Simulation summary

Task: estimate the DFT-r2SCAN result for LiNbO3-type ZnTiO3 in R3c (temperature: 300).
Answer: LTC in the direction of easiest heat flow at 300 K from the phonon Boltzmann equation at the r2SCAN level 5.68 W m⁻¹ K⁻¹, isotopically pure average lattice thermal conductivity at 300 K (r2SCAN, BTE) 5.27 W m⁻¹ K⁻¹, 4-phonon to total scattering rate ratio for heat-carrying modes (phonon BTE, r2SCAN, 300 K) 11.8 %, MFP below which phonons contribute 50% of κ_lat at 300 K (r²SCAN, BTE) 33.4 nm, r2SCAN phonon thermal conductivity in the a direction at 300 K from Boltzmann transport theory 5.01 W m⁻¹ K⁻¹ and b-axis lattice thermal conductivity at 300 K from the Boltzmann transport equation with r2SCAN 5.01 W m⁻¹ K⁻¹

Task: estimate the r2SCAN+rVV10 result for cubic KBaBiCdO6 in F-43m.
Answer: bulk modulus 72 GPa

Q: What does r2SCAN+U give for hexagonal SrMn(CO3)2 in P63/m (remark: without LO-TO splitting)?
A: The highest-frequency Γ mode without LO–TO splitting is 1430 cm^-1.

Q: What does DFT-PBEsol give for 211 MAX phase vanadium aluminum carbide?
A: The electrical resistivity at 300 K is 16.2 μΩ-cm.
As measured, it has a resistivity of 25 μΩ cm (211 MAX phase, 300 K).

Q: What does DFT-r2SCAN give for the (1 2 3) surface of tetragonal Co2OsSi4 in I41/a (nonmagnetic calculation)?
A: The E_surf is 2.04 J/m2.

Task: estimate the r2SCAN, Reuss's bound at 300 K result for orthorhombic Ni4SiB in Pnma.
Answer: r2SCAN Reuss-averaged bulk modulus at 300 K 217.8 GPa

Task: estimate the r2SCAN+rVV10 result for orthorhombic Y6Bi5Te7 in Pmm2.
Answer: shear modulus μ 33 GPa and Young's modulus 83 GPa

Task: estimate the r2SCAN+rVV10 result for rhombohedral bismuth sulfide in R-3m.
Answer: barrier height for layer gliding 2.11 meV/Å² and energy barrier for interlayer sliding at the more resistant gap if two exist 2.11 meV/Å²